trigonal CsHf2N3 (P-3m1, trigonal) / PET-OMat-S (machine-learned potential) / volume per atom 15.4 Å3/atom
rhombohedral SrMg2As2O8 (R-3, rhombohedral) / r2SCAN meta-GGA / mean high-frequency relative permittivity 3.015 / zero-frequency electronic refractive index (directional average) 1.736 / birefringence n∥ − n⊥ relative to the optic axis -0.015
orthorhombic Rb4AlGa3Si2Ge2 (Imm2, orthorhombic), +1.6% uniaxial deformation along [001] / DFT (PBEsol) (remark: without LO-TO splitting) / top zone-centre optical mode 421 cm^-1
cubic LiCo2Si (Fm-3m, cubic), using the MnCo2Si cell parameters / r2SCAN meta-GGA / frequency of the lowest Γ-point optical mode (negative values denote imaginary frequencies) 229.6 cm^-1
monoclinic CaAgI2Br (C2, monoclinic) / r2SCAN+D3(BJ) / harmonic average of the effective mass of holes over crystal directions 1.145 m_0
triclinic ZnCdAl2I8 (P1, triclinic) / DD-r2SCANH / calculated energy gap 4.13 eV
rhombohedral Ca3Sc4O9 (R3, rhombohedral) / DFT (PBEsol) / C33 287.0 GPa / C44 38.95 GPa / Poisson's ratio (Voigt–Reuss–Hill average) 0.313 / longitudinal wave velocity of the polycrystalline aggregate 7.864 km s⁻¹ / polycrystalline transverse sound velocity 4.104 km s⁻¹ / elastic Debye temperature θD 585.5 K
monoclinic Hf2ZrS2Se4 (C2/m, monoclinic) / DD-RSH-CAM / calculated minimum direct energy gap 1.572 eV
cubic FeIr7 (Fm-3m, cubic), at a pressure of 20 GPa / DFT (PBEsol) (remark: not the ground state; doubtful) / density of states N(E) averaged over approximately EF ± 0.2 eV 1.024 states/eV per atom
monoclinic Cu4Hg2SiGeS8 (Pm, monoclinic), -1% uniaxial deformation along [100] / DFT (PBEsol) / volume per atom 19.0 Å3/atom
LuCuGe (P63/mmc), on the lattice of LuCuSi / HSE06 hybrid DFT / calculated energy gap 0.00 eV
HgMg3O4 (P-4m2) / r2SCAN+rVV10 / volume per atom 13.0 Å3/atom
tetragonal ZrTa2Al4 (I4/mmm, tetragonal) / HSE06 hybrid DFT (remark: doubtful: the average over energy may be far from the value at the Fermi level itself, and can even change the other way) / density of states N(E) averaged over approximately EF ± 0.2 eV 0.212 states/eV per atom
InAlCl6 (C2) / r2SCAN+D3(BJ) (remark: without LO-TO splitting) / top zone-centre optical mode 374 cm^-1
Ti5Zn (P4/mmm) / BEEF-vdW / heat of formation -0.04 eV/atom
pyrite-type SiN2, +2% uniaxial deformation along [111] / DFT-LDA / static k value 11.1
HfTaGaC (P-3m1), +1% biaxial strain in the (11-20) plane / PET-MAD-S 1.6 (machine-learned potential) / volume per atom 15.4 Å3/atom
trigonal CsKNaP (P-3m1, trigonal) / r2SCAN meta-GGA / volume per atom 35.0 Å3/atom
CsTl2BiF6 (R3) / PET-MAD-S 1.6 (machine-learned potential) / shear modulus (VRH average) 3.62 GPa / E_Hill 10.28 GPa / C11 36.87 GPa / C12 31.59 GPa / C13 12.93 GPa / C33 20.80 GPa
V2AlC MAX phase (P63/mmc), -0.5% biaxial strain in the (10-10) plane / PET-OMAD-S (machine-learned potential) / strain energy per atom 0.581 meV atom⁻¹ / mean in-plane stress σ∥ (positive = tensile) -1.692 GPa
ZrAuAl (F-43m), -1% biaxial strain in the (001) plane / DFT (PBEsol) / volume per atom 20.1 Å3/atom
monoclinic Mg2Zn4S2TeSe3 (C2, monoclinic) / DFT-LDA / calculated energy gap 1.31 eV
YScCS (R3m) / r2SCAN meta-GGA / a-axis lattice constant 3.591 Å / cell parameter along the c axis 18.40 Å / mass per unit volume 4.312 g/cm³ / mean nearest-neighbour distance 2.488 Å
Li2CrInO4 (C2/m) / DFT (PBEsol) / average Li-site bond length (2 nearest neighbors) 2.147 Å